Computed values

a Ge vacancy near the interface of GeO2 on Ge(001), 5.1 Å into the Ge from interface 1, at a site bonded to 4 Ge by hybrid DFT (HSE06) (remark: one site in one model) -> total spin moment in charge state -2 0.00 μ_B, minimum germanium–germanium separation across the vacancy in the -2 charge state 3.06 angstrom
hydroxyl-terminated hexagonal La2O3(0001) with a surface OH density of 10.0 nm⁻², reaction O-AlMe2* + H2O → O-AlMe(OH)* + CH4 (co-reactant's ligand exchange; following O-H* + AlMe3 → O-AlMe2* + CH4; the grafted Al is bonded to one O and one OH of the surface), 1.20 nm² cell by rev-vdW-DF2//r2SCAN+rVV10 (remark: r2SCAN+rVV10 missed its lab check on barriers; a higher saddle may lie on the way; the barrier may be largely the molecule's release from another site) -> ΔE‡ (from the adsorbed state) 1.15 eV, TS energy vs. separated reactants 0.22 eV, activation energy of the reverse reaction starting from the adsorbed products 2.00 eV
monoclinic ZrO2(001) after fluorination, with 7.5 F atoms/nm² in bridge sites, C atom (in C3H9Si; bonded to 3 H and Si; C-Si 1.86 Å; one of 2 alike) of reacted SiMe3Cl (split into C3H9Si (on O) and Cl (on Zr)), coverage 0.93 per nm² by HSE06 ΔSCF on r2SCAN+rVV10 geometries (remark: not checked against measurements; other products may be lower) -> ΔBE(C 1s) vs. C bonded to 3 H and 1 Si in Me3SiCl(g) -0.95 eV
Sn6 cluster on Rh(111), lowest form found, unreacted with the surface by r2SCAN+rVV10 (remark: this method missed its lab check; a larger cell may hold a lower, longer shape; the program warned about an electronic state; the slab's magnetism may be an artefact) -> binding energy per atom relative to isolated adatoms (positive = bound) 0.08 eV, detachment energy of one atom to an isolated adatom 0.02 eV, Eb/n relative to isolated gas-phase atoms (positive = bound) 5.00 eV, E_4 + E_2 − EN (adsorbed clusters, N the total number of atoms) 0.01 eV, E_3 + E_3 − EN (adsorbed clusters, N the total number of atoms) 0.02 eV
Co35Ta65 as a non-crystalline solid, melt-quenched, begun with parallel moments, atoms at rest, two spin channels in parallel by LDA + Kubo-Greenwood on PBEsol geometries (remark: the same calculation in PBEsol missed its lab check on glasses; spin mixing could raise it; a learned potential made the glass) -> residual electrical resistivity 130 μΩ cm
hydroxylated rutile SnO2(110) with 4.7 terminal and 4.7 bridging OH per nm², O atom (in CHO2; bonded to C, and to Sn of the surface) of the adsorbed product of the step OH* + HCOOH → O2CH* + H2O, coverage 0.78 per nm² by r2SCAN ΔSCF on r2SCAN+rVV10 geometries (remark: its lab check passed, but had no case like this; the product may have lower forms) -> O 1s core-level binding energy (CLBE, from the surface's pre-adsorption vacuum level, aligned to one measured peak) 537.44 eV, O 1s binding energy shift relative to the substrate peak 1.44 eV, initial-state component of the O 1s binding energy shift with respect to the substrate line 0.31 eV, ΔBE_final(O 1s) vs. substrate peak 1.13 eV
alpha-Al2O3 (space group R-3c), niobium at the aluminum position, charge 0, spin 1, about C3 symmetry, nucleus: Al with 6 O at 1.84 to 2.01 Å, 2.78 Å from the atom with the most spin by PBEsol on HSE06 geometries -> ²⁷Al CQ 3.38 MHz, Voronoi atomic spin population ρ 0.001 electrons
non-crystalline In-Ga oxide of metal composition In:Ga = 2:1, In atom (bonded to 6 O at 2.08 to 2.41 Å), defect-free, quenched sample 7 by DFT (r2SCAN) (remark: such values missed their lab check, which had only other elements; a learned potential made the glass) -> ¹¹⁵In quadrupole coupling C_Q (eQV_zz/h) -224 MHz, η (EFG) 0.53